eldfellite-type NaO8S2V
functional: r²SCAN+U
root-mean-square displacement of Na along one axis at 0 K: 0.077 Å
root-mean-square displacement of V along one axis at 0 K: 0.041 Å
root-mean-square displacement of S along one axis at 0 K: 0.042 Å
root-mean-square displacement of O along one axis at 0 K: 0.063 Å

O8Ru2Sr (R-3)
functional: r²SCAN
root-mean-square displacement of Sr along one axis at 0 K: 0.047 Å
root-mean-square displacement of Ru along one axis at 0 K: 0.043 Å
root-mean-square displacement of O along one axis at 0 K: 0.076 Å